HfSb (P213): calculated and measured properties

### Lattice constant a
| source | value | notes |
|---|---|---|
| PBEsol | 5.562 Å | calculated |
| r²SCAN | 5.611 Å | calculated |
| experiment | 5.59 Å | FeSi type (B20) |